r2SCAN run on Nb8Mn (110) (I4/mmm, tetragonal) finished: adsorption energy E_ads of H at the r2SCAN level = -1.06 eV, adsorption energy E_ads of O at the r2SCAN level = -2.71 eV, difference in adsorption energies (H minus O) at the r²SCAN level = 1.65 eV
r2SCAN run on Cu2Si (11-21) (P-62m, hexagonal) finished: adsorption energy E_ads of H at the r2SCAN level = -0.18 eV, r²SCAN adsorption energy of CH3 = 0.11 eV, ΔE(H*) − ΔE(CH3*) computed with r2SCAN = -0.29 eV
r2SCAN run on Li3Pd5 (221) (Cmmm, orthorhombic) finished: adsorption energy E_ads of H at the r2SCAN level = -0.67 eV, adsorption energy E_ads of S at the r2SCAN level = -1.781 eV, difference in adsorption energies (H minus S) at the r²SCAN level = 1.11 eV
r2SCAN run on CuZr2S4 (100) (Fd-3m, cubic) finished: adsorption energy E_ads of H at the r2SCAN level = 0.45 eV, r²SCAN adsorption energy of NH2 = -0.45 eV, ΔE(H*) − ΔE(NH2*) computed with r2SCAN = 0.90 eV